Calculated properties

formula & symmetry & method & electrical resistivity of a square nanowire 8 nm wide at 300 K (with SOC) [uOhm cm] \\
\hline
hexagonal InPt$_{2}$Sb & P$\bar{6}$m2, No. 187 & PBEsol & 17.4 \\
HfTi2Os3 & P4/mmm & PBEsol & 26.7 \\
tetragonal TlZr & P4/mmm, No. 123 & PBEsol & 19.8 \\
NaHgBi & F-43m & PBEsol & 105.0 \\
hexagonal IrLi & P6$_{3}$/mmc, No. 194 & PBEsol & 15.4 \\
hexagonal PtBa & P6$_{3}$/mmc, No. 194 & PBEsol & 94.8 \\